First-principles data

## monoclinic Y15ScMo16O48 in No. 8
r2SCAN+U results
net spin moment: 0.00 μ_B/atom

## orthorhombic Mn3FeGe2 in No. 38
r2SCAN+rVV10 results
net spin moment: 0.00 μ_B/atom

## monoclinic Ti2GeSi in No. 11
r²SCAN results
net spin moment: 0.00 μ_B/atom

## monoclinic MgRuO4 in No. 13
r2SCAN+rVV10 results
net spin moment: 0.00 μ_B/atom

## monoclinic MgSi16O32 in No. 10
r²SCAN results
net spin moment: 0.00 μ_B/atom

## hexagonal Th5Pb4 in No. 193
r²SCAN results
net spin moment: 0.00 μ_B/atom

## cubic MgCd3Se4 in No. 215
HSE results
net spin moment: 0.00 μ_B/atom

## hexagonal Ti5Sb3 in No. 193
r²SCAN results
net spin moment: 0.21 μ_B/atom

## orthorhombic Ga4Sb2O9 in No. 55
r²SCAN results
net spin moment: 0.00 μ_B/atom

## monoclinic Mn2Al2Sb in No. 12
r²SCAN results
net spin moment: 0.00 μ_B/atom

## tetragonal Cu2HgSiTe4 in No. 121
HSE06+D3 results
net spin moment: 0.00 μ_B/atom

## orthorhombic AlWCl8 in No. 63
r²SCAN results
remark: the magnetic order is undecided
net spin moment: 0.10 μ_B/atom